Compound	Case	Theory	Remark	Result
clean Cu(111) surface	tricarbonyl(1,3-cyclohexadiene)ruthenium adsorbed on a full inhibitor layer of aniline (bound by aniline → C6H6N* + ½ H2; 5.4 per nm²), 1.48 nm² cell	r2SCAN+rVV10	-	shortest ruthenium–hydrogen distance, from the molecule to an inhibitor 3.11 Å; h(Ru) of the precursor above the uppermost heavy atom of the unperturbed layer 3.9 Å; net charge of the adsorbed molecule by Bader charge analysis -0.01 e
clean Mo(110) surface	reaction C8H17S* → C8H16 + SH* at a full inhibitor layer of 1-octanethiol (bound by OctSH → C8H17S* + ½ H2; 5.9 per nm²), 1.54 nm² cell	transition-state theory on optB88-vdW//r2SCAN+rVV10	r2SCAN+rVV10 missed its lab check on layers' densities and losses; with estimated vibrations	kB T² d ln k_des/dT for the gaseous product at 250 °C 1.06 eV; 250 °C desorption rate constant of the gaseous product, as log10(k/s⁻¹) 8.1
a-Al2O3 (7.2 OH/nm²)	reaction Mo(CO)6 → Mo(CO)5* + CO at a full inhibitor layer of octylphosphonic acid (bound by OctPO3H2 → OctPO3H2*; 4.5 per nm²), less one molecule per cell,, 1.11 nm² cell, gas at 10 Pa	transition-state theory on optB88-vdW//r2SCAN+rVV10	not checked against measurements; a higher saddle may lie on the way; an unconfirmed saddle; one patch of a glass that a learned potential made; the reference layer relaxed to a lower form; the separated products may be too high; the slab has a lower form; with estimated vibrations	common logarithm of the net per-site reaction rate in s⁻¹ at 150 °C, competition from other reactions ignored -19.8; common logarithm of the net per-site reaction rate in s⁻¹ at 250 °C, competition from other reactions ignored -16.1; common logarithm of the net per-site reaction rate in s⁻¹ at 350 °C, competition from other reactions ignored -13.5
a-HfO2 (6.7 OH/nm²)	reaction C6H6N* + H2O → aniline + OH* at a full inhibitor layer of aniline (bound by aniline + OH* → C6H6N* + H2O; 4.2 per nm²), 1.19 nm² cell	r2SCAN+rVV10	one patch of a glass that a learned potential made	Bader net atomic charge of the reacting N at the saddle point -1.25 e; Bader net atomic charge of the reacting O at the saddle point -1.26 e; Bader net atomic charge of the reacting H at the saddle point 0.49 e
model SiOCH: methylated a-SiO2, 2.8 Si-CH3 nm⁻², 1.4 OH nm⁻²	dicobalt hexacarbonyl tert-butylacetylene adsorbed, 1.45 nm² cell, gas at 10 Pa	transition-state theory on HSE06-D3(BJ)//r2SCAN+rVV10	not checked against measurements; one patch of a glass that a learned potential made; the slab may have a lower form	base-10 logarithm of the equilibrium fractional coverage of the intact adsorbate at 250 °C, without reactions -7.3
amorphous Si3N4 film surface with NH2 and NH site densities of 4.3 and 4.3 nm⁻², respectively	reaction [C6H5O]* + Hf(NMe2)4 → NMe2* + [C6H5O]Hf(NMe2)3 (Hf(NMe2)4 = tetrakis(dimethylamido)hafnium) at a full inhibitor layer of phenol (bound by phenol → C6H5O* + H*; 1.7 per nm²), less one molecule per cell,, 1.16 nm² cell, gas at 10 Pa	transition-state theory on optB88-vdW//r2SCAN+rVV10	not checked against measurements; from a constrained structure, not a true saddle; its edge-sharing tetrahedra may be unusually reactive; one patch of a glass that a learned potential made; the slab has a lower form; with estimated vibrations	common logarithm of the net per-site reaction rate in s⁻¹ at 150 °C, competition from other reactions ignored -5.9; common logarithm of the net per-site reaction rate in s⁻¹ at 250 °C, competition from other reactions ignored -5.9; common logarithm of the net per-site reaction rate in s⁻¹ at 350 °C, competition from other reactions ignored -5.9
amorphous MoO3 with 4.1 OH per nm² (a model of molybdenum's native oxide), carrying the product of O-H* + Ru(EtCp)2 → O-Ru(EtCp)* + EtCpH	reaction Ru(EtCp)* + H2 → RuH(EtCp)* + H* (with that H on an atom that held the fragment), 1.46 nm² cell	r2SCAN+rVV10	not checked against measurements; one patch of a glass that a learned potential made; the reference surface relaxed to a lower form	ΔE_rxn (separated reactants → adsorbed products) -0.31 eV
clean W(110) surface	reaction HfCp2Cl2 → Hf(C5H5)2Cl* + Cl* (HfCp2Cl2 = dichlorobis(cyclopentadienyl)hafnium) at a full inhibitor layer of aniline (bound by aniline → C6H6N* + ½ H2; 2.7 per nm²), 1.48 nm² cell	rev-vdW-DF2//r2SCAN+rVV10	not checked against measurements	ΔE_rxn (separated reactants → adsorbed products) -0.68 eV
clean TiN(100)	tris(cyclopentadienyl)lanthanum adsorbed on a full inhibitor layer of butanethiol (bound by BuSH → C4H9S* + ½ H2; 5.6 per nm²), less one molecule per cell,, 1.78 nm² cell	r2SCAN+rVV10	the reference layer relaxed to a lower form	shortest lanthanum–carbon distance, from the molecule to an inhibitor 3.20 Å; h(La) of the precursor above the uppermost heavy atom of the unperturbed layer 2.5 Å; net charge of the adsorbed molecule by Bader charge analysis 0.00 e
Cu(100), with half a layer of Cl in fourfold hollows (c(2×2)) versus amorphous SiO2 with 4.1 OH per nm²	initial uptake of tricarbonyl(trimethylenemethane)ruthenium with no inhibitor, precursor at 10 Pa	transition-state theory on rev-vdW-DF2//r2SCAN+rVV10 (no better than guessing on published processes)	this method missed its lab check on sticking probabilities; first steps on ideal surfaces, not a film's selectivity; one patch of a glass that a learned potential made; the limits are for a further step that takes 1 s or no time; the reference surface relaxed to a lower form; the slab has a lower form; this approach missed its lab check on selectivity; uptake on Cl-covered Cu may be too high	lower limit of the log₁₀ uptake-rate ratio, Cl-covered Cu to SiO2, at 250 °C -12.4; lower limit of the log₁₀ uptake-rate ratio, Cl-covered Cu to SiO2, at 350 °C -10.1; upper limit of the decadic logarithm of the Cl-covered Cu/SiO2 uptake rate ratio at 250 °C -10.0; upper limit of the decadic logarithm of the Cl-covered Cu/SiO2 uptake rate ratio at 350 °C -6.1
H-passivated Si(110) with a single H bonded to every outermost Si atom	reaction Ru(dmbd)(CO)3 → Ru(dmbd)(CO)2* + CO (Ru(dmbd)(CO)3 = tricarbonyl(2,3-dimethylbutadiene)ruthenium), 1.25 nm² cell, gas at 10 Pa	transition-state theory on optB88-vdW//r2SCAN+rVV10	r2SCAN+rVV10 missed its lab check on sticking probabilities	kB T² d ln k/dT for the reaction from the adsorbed state at 250 °C 1.50 eV; lg(k/s⁻¹) for the reaction starting from the adsorbed state, 250 °C -1.1; lg(k_rev/s⁻¹), T = 250 °C 8.4; lg of the reactive collision probability at the surface at 250 °C -13.8
clean Ru(0001) surface	reaction [C4H9S]* + Ru(acac)2(CO)2 → [C4H9S]Ru(acac)2(CO)* + CO (Ru(acac)2(CO)2 = bis(acetylacetonato)dicarbonylruthenium) at a full inhibitor layer of butanethiol (bound by BuSH → C4H9S* + ½ H2; 5.7 per nm²), 1.57 nm² cell	rev-vdW-DF2//r2SCAN+rVV10	not checked against measurements; from a constrained structure, not a true saddle	transition-state energy referenced to the reactants at infinite separation 7.81 eV; activation barrier relative to the adsorbed state 8.33 eV
clean Co(0001) surface	reaction [C4H9O3P]H* + Hf(NMe2)4 → [C4H9O3P]Hf(NMe2)3* + HNMe2 (Hf(NMe2)4 = tetrakis(dimethylamido)hafnium) at a full inhibitor layer of butylphosphonic acid (bound by BuPO3H2 → PC4H10O3* + ½ H2; 5.4 per nm²), less one molecule per cell,, 1.47 nm² cell, gas at 10 Pa	transition-state theory on optB88-vdW//r2SCAN+rVV10	not checked against measurements; an unconfirmed saddle; with estimated vibrations	common logarithm of the net per-site reaction rate in s⁻¹ at 150 °C, competition from other reactions ignored -17.2; common logarithm of the net per-site reaction rate in s⁻¹ at 250 °C, competition from other reactions ignored -14.9; common logarithm of the net per-site reaction rate in s⁻¹ at 350 °C, competition from other reactions ignored -13.3
OH-covered wurtzite CoO(0001) (5.7 bridging OH/nm²) as a model for the native oxide on Co	reaction Ru(acac)2(CO)2 → Ru(acac)(CO)2* + acac* (Ru(acac)2(CO)2 = bis(acetylacetonato)dicarbonylruthenium), 1.40 nm² cell	optB88-vdW//r2SCAN+rVV10	r2SCAN+rVV10 missed its lab check on barriers; a lower path may exist; this method nearly closes the oxide's gap	transition-state energy referenced to the reactants at infinite separation 0.11 eV
Cu2O(100) with 5.6 bridging OH per nm² (a model of copper's native oxide)	reaction HfCl4 → HfCl3* + Cl* at a full inhibitor layer of bis(dimethylamino)dimethylsilane (bound by SiMe2(NMe2)2 + H* → SiC4H12N* + C2H7N; 1.4 per nm²), less one molecule per cell,, 1.43 nm² cell, gas at 10 Pa	transition-state theory on HSE06-D3(BJ)//r2SCAN+rVV10	not checked against measurements; from a constrained structure, not a true saddle; in the adsorbed product the ligand only bridges to the surface; no saddle was found; the product can fall back, so it assumes a further step that takes 1 s; with estimated vibrations	common logarithm of the net per-site reaction rate in s⁻¹ at 150 °C, competition from other reactions ignored -2.2; common logarithm of the net per-site reaction rate in s⁻¹ at 250 °C, competition from other reactions ignored -1.7; common logarithm of the net per-site reaction rate in s⁻¹ at 350 °C, competition from other reactions ignored -1.3
TiN(111), with a full layer of O in the places of the next N, and H on one O in three versus amorphous SiO2 with 4.1 OH per nm²	initial uptake of (benzene)(1,3-cyclohexadiene)ruthenium with no inhibitor, precursor at 10 Pa	transition-state theory on optB88-vdW//r2SCAN+rVV10 (no better than guessing on published processes)	r2SCAN+rVV10 missed its lab check on sticking probabilities; first steps on ideal surfaces, not a film's selectivity; one patch of a glass that a learned potential made; the limits are for a further step that takes 1 s or no time; the slab has a lower form; this approach missed its lab check on selectivity; uptake on SiO2 may be too low; uptake on oxidised TiN may be too low	lower limit of log10 of the uptake rate on oxidized TiN over that on SiO2 at 150 °C -11.3; lower limit of log10 of the uptake rate on oxidized TiN over that on SiO2 at 250 °C -12.1; lower limit of log10 of the uptake rate on oxidized TiN over that on SiO2 at 350 °C -12.3; upper limit of log10 of the uptake rate on oxidised TiN over that on SiO2 at 150 °C -8.8; upper limit of log10 of the uptake rate on oxidised TiN over that on SiO2 at 250 °C -4.3; upper limit of log10 of the uptake rate on oxidised TiN over that on SiO2 at 350 °C -1.2
Si(100)-(2×1), with one H on each dimer atom versus amorphous SiO2 with 4.1 OH per nm²	initial uptake of bis(acetylacetonato)dicarbonylruthenium with no inhibitor, precursor at 10 Pa	transition-state theory on rev-vdW-DF2//r2SCAN+rVV10 (no better than guessing on published processes)	this method missed its lab check on sticking probabilities; first steps on ideal surfaces, not a film's selectivity; one patch of a glass that a learned potential made; the slab has a lower form; this approach missed its lab check on selectivity; uptake on H-terminated Si may be too low; uptake on SiO2 is rough	log10 of the ratio of the uptake rate on H-terminated Si to that on SiO2 at 250 °C -4.1; log10 of the ratio of the uptake rate on H-terminated Si to that on SiO2 at 350 °C -4.0
Si0.5Ge0.5(100) with Si–Ge dimers each carrying OH on the Si and H on the Ge, the OH alternating sides along the row	tetrakis(dimethylamido)hafnium adsorbed on a full inhibitor layer of (dimethylamino)trimethylsilane (bound by SiMe3(NMe2) + H* → SiC3H9* + C2H7N; 3.3 per nm²), 1.22 nm² cell, gas at 10 Pa	transition-state theory on r2SCAN+rVV10	not checked against measurements; one random arrangement of the alloy; with estimated vibrations	base-10 logarithm of the equilibrium fractional coverage of the intact adsorbate at 250 °C, without reactions -10.1
bare cubic-phase TaN(100) with a distortion	reaction Ru(acac)3 → C15H20O6Ru* + H* (by C-H scission, on the surface's metal atoms; Ru(acac)3 = tris(acetylacetonato)ruthenium), 1.54 nm² cell	optB88-vdW//r2SCAN+rVV10	not checked against measurements; a structure isn't fully relaxed; its electronic state is in doubt; the ideal slab's distortion is peculiar to this cell	ΔE_rxn (separated reactants → adsorbed products) -6.09 eV
disordered RuO2 layer on Ru(0001), with 3.8 OH per nm² (a model of ruthenium's native oxide)	reaction O-H* + Ru(acac)3 → O-Ru(acac)2* + Hacac (Ru(acac)3 = tris(acetylacetonato)ruthenium), 1.57 nm² cell, gas at 10 Pa	transition-state theory on optB88-vdW//r2SCAN+rVV10	not checked against measurements; its electronic state is in doubt; one patch of a glass that a learned potential made	kB T² d ln k_des/dT for the gaseous product at 250 °C 1.35 eV; 250 °C desorption rate constant of the gaseous product, as log10(k/s⁻¹) 5.7